First-principles data

Q: What does rVV10 give for a Te atom occupying a Se lattice site (Te_Se) (site 1 of 3) in TaSn3S4Se4 (space group Pm) (site fraction 1/8)?
A: The substitution energy E_sub is 0.39 eV.

Task: estimate the HSE06 hybrid DFT result for a S atom occupying a P lattice site (S_P) in SrRhPF (space group P4/nmm) (site fraction 1/8).
Answer: electronic density of states near the Fermi level (within about 0.4 eV) 0.230 states/eV per atom

Task: estimate the r2SCAN meta-GGA result for Hf10PtSb5 (space group C2).
Answer: length of lattice vector a 12.32 Å, length of lattice vector b 10.99 Å and unit-cell parameter c 5.578 Å

Task: estimate the r²SCAN-L result for neutral Ta on the Nb site (Ta_Nb) (6-fold site) in TaNbN2 (space group P321) (36-atom supercell, referenced to the pure elements) (remark: doubtful: it includes the strain energy of another functional's geometry).
Answer: defect formation energy 0.01 eV

Q: What does HSE06 hybrid DFT give for CoNi4Cu3(11-20) (space group P3m1) (3.7 Å thick film) (remark: doubtful: it includes the strain energy of another functional's geometry)?
A: The surface energy σ is 1.59 J m-2.

Task: estimate the PET-OMAD-S (machine-learned potential) result for Ta2MoGa2 (space group P4/mbm).
Answer: elastic stiffness coefficient c44 142.7 GPa, ν_VRH 0.278, vL (polycrystal) 5.131 km s⁻¹, shear sound speed (polycrystalline) 2.847 km s⁻¹ and elastic Debye temperature θD 376.8 K

Q: What does vdW-DF-C09 give for BaCaIr2O8 (space group C2)?
A: The total magnetic moment per atom is 0.17 Bohr magnetons per atom.

Task: estimate the DFT (PBEsol) result for Cl substituting for Si (site 1 of 3) in open-framework Si (Si24) (space group Cmcm) (1 in 60).
Answer: substitution energy E_sub 1.71 eV

Q: What does HSE06 hybrid DFT give for a Fe atom occupying an In lattice site (Fe_In) in InP (site fraction 1/16)?
A: The calculated largest spacing between adjacent energy levels near the Fermi level is 1.238 eV, the calculated E_gap (HOMO-LUMO) is 1.238 eV, the total spin magnetic moment of the cell is 5 μ_B and the largest single-site spin moment (m_max) is 3.810 μ_B.
Experimentally, undoped InP (cubic (-43m), F-43m) has a band gap of 1.35 eV.

Q: What does HSE06 hybrid DFT give for the (10-10) surface of MgScPd4Ga2 (space group R-3m) (6.4 Å film)?
A: The calculated band-gap energy is 0.00 eV.

Task: estimate the HSE06 hybrid DFT result for Co4Ni5(100) (space group I4/mmm) (7.4 Å thick film).
Answer: calculated band-gap energy 0.00 eV

Task: estimate the r²SCAN+D3(BJ)-ATM result for RaBe2P2(100) (space group I4/mmm) (7.5 Å thick film).
Answer: surface energy σ 0.88 J m-2